DFT results

When an ordered monolayer of the carboxylic acid C7H6O2 (R-COOH → RCOO* + ½ H2, R = phenyl) on pristine TiC(100) (grafting density 3.57 molecules/nm², 1 per simulation cell) is calculated with BEEF-vdW on rev-vdW-DF2 geometries (remark: this kind of calculation missed its lab check; such changes were mostly too negative), the work function shift ΔΦ on coating is -0.63 eV.

When an ordered monolayer of the carboxylic acid C13H26O2 (R-COOH → RCOO* + H*, R = dodecyl, H* on a surface anion) on bare hexagonal La2O3(0001) (3.74 molecules per nm², 2 per cell) is calculated with r2SCAN+rVV10 on rev-vdW-DF2 geometries (remark: this kind of calculation missed its lab check; such changes were mostly too negative; includes a rearrangement of the surface), the ΔΦ (vacuum level shift, no band bending) is -0.94 eV.

We ran r2SCAN+rVV10 on rev-vdW-DF2 geometries on an ordered monolayer of the phosphonic acid C2H7O3P (R-PO(OH)2 → RPO3H* + H*, R = ethyl, H* on a surface anion) on clean rutile TiO₂ (110) surface (grafting density 2.61 molecules/nm², 1 per simulation cell) (remark: this kind of calculation missed its lab check; sensitive to the slab's thickness; such changes were mostly too negative) and found that its ΔΦ (vacuum level shift, no band bending) is -1.47 eV.

We ran rev-vdW-DF2 on an ordered monolayer of the carboxylic acid C13H10O2 (R-COOH → RCOO* + ½ H2, R = biphenyl-4-yl) on clean cobalt (0001) surface (grafting density 3.81 molecules/nm², 2 per simulation cell) (remark: this kind of calculation missed its lab check; such changes were mostly too negative) and found that its work function shift ΔΦ on coating is -1.59 eV.

When an ordered monolayer of the carboxylic acid C19H38O2 (R-COOH → RCOO* + H*, R = octadecyl, H* on a surface anion) on bare monoclinic ZrO2(001) (3.73 molecules per nm², 1 per cell) is calculated with optB88-vdW on rev-vdW-DF2 geometries (remark: this kind of calculation missed its lab check; such changes were mostly too negative; the surface may rebuild to a lower form; includes a rearrangement of the surface), the ΔΦ (vacuum level shift, no band bending) is -1.53 eV.

When an ordered monolayer of the phosphonic acid C12H24F3O3P (R-PO(OH)2 → RPO3H* + ½ H2, R = 12,12,12-trifluorododecyl) on pristine TiN(100) (grafting density 4.48 molecules/nm², 2 per simulation cell) is calculated with r2SCAN+rVV10 on rev-vdW-DF2 geometries (remark: this kind of calculation missed its lab check; such changes were mostly too negative), the work function shift ΔΦ on coating is 2.46 eV.

We ran optB88-vdW on rev-vdW-DF2 geometries on an ordered monolayer of the thiol C11H25NS (R-SH → RS* + ½ H2, R = 11-aminoundecyl) on clean platinum (111) surface (grafting density 3.75 molecules/nm², 1 per simulation cell) (remark: this kind of calculation missed its lab check; such changes were mostly too negative; noisy by about 0.05 eV) and found that its work function shift ΔΦ on coating is -1.86 eV.

We ran r2SCAN+rVV10 on rev-vdW-DF2 geometries on an ordered monolayer of the alkyne C20H38 (R-C≡CH → RCC* + ½ H2, R = octadecyl) on clean aluminum (111) surface (grafting density 3.63 molecules/nm², 1 per simulation cell) (remark: this kind of calculation missed its lab check; such changes were mostly too negative; a thicker slab binds a little more weakly) and found that its work function shift ΔΦ on coating is -1.31 eV.